Calculated properties

[PBEsol] InGaAlN3 in P21, (100) surface, 9.8 Å film: mean nearest-neighbour distance = 1.908 Å, slab thickness d between the centres of the outermost atoms = 8.239 Å, smallest interatomic separation = 1.797 Å
[PBEsol] ZrN (zirconium mononitride) in P63/mmc, (10-10) surface, 5.5 Å film: mean nearest-neighbour distance = 2.185 Å, slab thickness d between the centres of the outermost atoms = 4.044 Å, smallest interatomic separation = 2.165 Å